PBEsol run on Ag3Li3Ga2 in P-6m2, Cd substituting for Ag, 1 in 9 finished: substitution energy = 0.0 eV
LDA run on Td-WTe2 finished: density of states within about 0.4 eV of the Fermi level = 0.299 states/eV per atom
PBE run on B4N2AsP in R3m, rhombohedral finished: volume = 9 Å³ per atom
HSE06@PBE run on MgCdZnO3 in Cm, (010) surface, 6.6 Å film finished: electron affinity = 4.1 eV
MACE-MPA-0 (machine-learned potential) run on ScGaO3 in R32, rhombohedral finished: bulk modulus = 177 GPa
PBE run on IrCu6Al in P4/mmm, tetragonal, Ni-for-Ir substitution, 1 of 4 replaced finished: lattice constant a = 3.721 Å, lattice constant c = 7.197 Å, mean distance from the doped site to its 12 nearest neighbours = 2.581 Å, change in volume per atom = -0.858 %
PBE run on ordered MgSn0.5Si0.5N2 in I-4, tetragonal, neutral vacancy on the Si sublattice, 40-atom supercell finished: net spin moment of the cell = 4 μB, largest spin moment on one atom = 0.606 μB
PBE run on YAlO3, (11-20) film, about 11 Å thick, with Se for the outermost O finished: mean distance to the nearest neighbour = 2.009 Å, height between the outermost atoms = 11.59 Å, distance from a replaced site to the nearest atom of the rest of the film = 2.441 Å